First-principles data

Calculations on SrHfF₆ in R3̄m with HSE06 yield an electron effective mass m* of 0.65 m_0. Calculations on Nb₂MoAu₂ in I4/mmm with HSE06 yield a lowest zone-center optical phonon frequency (negative if imaginary) of 101.5 cm-1. With DD-r2SCANH, we obtain for MgZn₄Te₂Se₃ in Cm a theoretical E_gap of 2.65 eV. With rSCAN, we obtain for HfTaTi₂N₄ in Cmmm a DOS within ~0.2 eV of EF of 0.417 states/eV per atom. With TPSS, we obtain for KInS₂ in I4̄m2 an E_f of -0.93 eV atom⁻¹. With HSE06, we obtain for NbW₂TiC₄ in Cmm2 a theoretical E_gap of 0.00 eV. Calculations on In₄NAs₂P in P3m1 with r2SCAN+SOC yield a V/N of 24.3 Å³/atom. With r2SCAN, we obtain for GaAl3P2Sb2 in P-4m2 a unit-cell edge length a of 4.120 Å, a lattice constant c of 11.56 Å, a D_calc of 3.861 g/cc, an average nearest-neighbor distance of 2.492 Å, a shortest P–neighbor distance in the first coordination shell of 2.424 Å and a maximum first-shell bond length around phosphorus of 2.431 Å. With PBEsol, we obtain for ThNBr in P4/nmm (biaxial ε∥ = -1%, (001) plane) (remark: doubtful: it relaxed to a cell whose proportions differ from the given one's by over 8%) a lowest zone-center optical phonon frequency (negative if imaginary) of 79.87 cm-1. With HSE06+D3, we obtain for BaSb₂O₄ in R3̄m a theoretical E_gap of 2.93 eV. Calculations on AlGa₂B₆ in R3̄m with HSE06 yield an E_f of 0.25 eV atom⁻¹. Calculations on CaAgO₂ in C2/m with BEEF-vdW yield an arithmetic mean of the Voigt and Reuss shear moduli of 41.87 GPa, a Young's modulus (Voigt–Reuss–Hill average) of 108.2 GPa, a highest Γ-point phonon frequency of the simulation cell of 429.5 cm-1, an isotropic Poisson ratio (VRH) of 0.292, a longitudinal wave speed cL in a polycrystal of 5.189 km/s and a polycrystalline shear wave velocity of 2.810 km/s.